diamond cubic elemental silicon, Ti interstitial (Tiᵢ), charge +1, spin 3/2, about Td symmetry, nucleus: Si with 4 Si at 2.35 to 2.36 Å, 5.95 Å from the atom with the most spin, mean of 12 alike | DD-PBE0 on HSE06 geometries | ∫(ρ↑ − ρ↓) dV over the atom's Voronoi cell 0.005 electrons